Within RPBE//rev-vdW-DF2, Rh(100): cyclo[CCH2CHCHCCH2CHCH]* → cyclo[CCH2CHCHCCHCHCH]* + H* is found to have a transition-state energy relative to the adsorbed reactant of 0.63 eV.

Ge–H bond rupture in aqueous medium with F⁻ as the etching species (SiGe represented by the cluster GeH2(SiH3)–H) (3 additional explicit water molecules, 1 M etchant, direct pathway without adduct formation) was studied in PBE0-D3(BJ)/SMD//B3LYP-D4 (remark: this method missed its lab check; the change with temperature is unreliable; ωB97M-V's barriers for Ge and SiGe are far above those from measured etch rates), where its per-bond log10 TST rate (rate in s⁻¹) for 1 M etchant at T = 80 °C equals -12.4.